| Crystal | Space group | Method | Volume [Å³ per atom] |
|---|---|---|---|
| monoclinic SiGe₅N₈ | Pm, no. 6 | GGA-PBEsol | 12 |